{"compound": "silver bismuth tungstate", "space_group": "C2/m", "system": "Hᵢ×, cell size N_atoms = 24", "method": "DFT (PBEsol)", "total spin moment ms of the cell [μ_B]": 1}
{"compound": "C₄Si₃Ti", "space_group": "Amm2", "system": "V(Si)× (site 1 of 2), cell size N_atoms = 64", "method": "DFT (PBEsol)", "total spin moment ms of the cell [μ_B]": 0.005, "largest single-site spin moment (m_max) [μ_B]": 0.130}